With PBE+D3, we obtain for Al3AsSb2 (space group I-4m2) a directional harmonic mean hole mass ⟨1/mh*⟩⁻¹ of 0.183 m_e, a Hill shear modulus of 33.23 GPa, a VRH-averaged elastic modulus E of 83.51 GPa, an elastic constant C11 of 107.6 GPa and an elastic constant C12 of 22.23 GPa.

Calculations on B3 lithium chloride with PBE+D3 yield a calculated E_gap of 5.95 eV. In the lab, LiCl (rock salt, Fm-3m) shows a band gap of 9.4 eV (mostly low-temperature values).

Calculations on Ga5As2Sb3 (space group No. 160) with PBEsol yield a lattice parameter a of 4.203 Å, a lattice constant c of 51.37 Å, a ρ of 5.474 g cm⁻³, an average nearest-neighbor distance of 2.538 Å, a minimum distance from Sb to its nearest neighbors of 2.603 Å and a largest Sb–ligand distance in the first coordination shell of 2.655 Å.

With HSE06@PBE, we obtain for LiSbO2 (space group No. 51) ((001) biaxial strain, ε = +1%) a calculated E_gap of 2.53 eV.